DFT results

- amorphous InGaZnO4 of low density (5.53 g/cm³), Ga atom (bonded to 4 O; 3.44 Å from the defect) at an O vacancy (charge 0; the missing O was bonded to 3 In and 1 Ga; nearest metals In at 1.5 Å, Ga at 1.8 Å, In at 2.6 Å, In at 2.7 Å and Ga at 3.2 Å): r2SCAN meta-GGA (remark: not checked against measurements; a learned potential made the glass; includes a lasting rearrangement of the glass; with the core hole its sign may differ) Ga 1s binding energy shift without final-state effects, relative to the Ga average in the defect-free film -0.33 eV, defect-induced initial-state shift in the Ga 1s binding energy of the same atom 0.01 eV